| compound | case | functional | remark | result |
|---|---|---|---|---|
| Al₂O₃ on the cation-terminated In₀.₅Ga₀.₅As(001) surface | O atom (bonded to 2 Al at 1.72 to 1.74 Å with an angle of 149°; 1.6 Å from the defect's centre; 5.1 Å into the amorphous Al2O3 from the interface) at an O vacancy (charge +2; 4.5 Å into the amorphous Al2O3 from the interface) in a stack | PBEsol ΔSCF on HSE06 geometries | atoms' shifts narrowly missed their lab check; one small model of the interface; the alloy is an ordered stand-in | ΔBE (O 1s, same atom, with defect minus without) 0.59 eV; O 1s ΔBE, initial-state part (with defect minus without, same atom) 0.65 eV; final-state component of the O 1s CLS vs. the same atom in the defect-free cell -0.06 eV |
| amorphous InGaZnO4 of low density (5.24 g/cm³) | O atom (bonded to 2 In and 1 Ga; 2.95 Å from the defect) at interstitial H (charge -1; as a hydroxyl; nearest metals In at 2.6 Å, In at 2.6 Å, Ga at 2.7 Å, Ga at 2.8 Å and In at 2.8 Å) | r2SCAN | not checked against measurements; a learned potential made the glass; metals trap two of the electrons, and in HSE06 such forms are almost never as stable as charge +1; without the cell's charged background, about 0.2 eV higher per unit of positive charge; with the core hole its sign may differ | O 1s binding energy shift in the initial-state approximation, relative to the O mean in the pristine film -0.23 eV; initial-state O 1s core-level binding energy shift relative to the same atom in the defect-free structure -0.30 eV |
| gaseous Y(OMe)2⁻ | anion of: dimethoxoyttrium | ωB97M-V//ωB97X-D3(BJ) | - | multiplicity of the most stable spin state 1 |
| Si(110):H with one H per top Si | etch step I(g) → I (on its neighbour Si), with the surface's Si-Si parted (the first reaction of I• near the Si-Si chain bond of (*Si)(*SiH)2SiI), 1.25 nm² cell | RPBE//r2SCAN+rVV10 | not checked against measurements; without the halogen atom's spin-orbit coupling | ΔE_ads before reaction (negative if bound) -0.16 eV; ΔE from the separated reactants to the product -0.03 eV |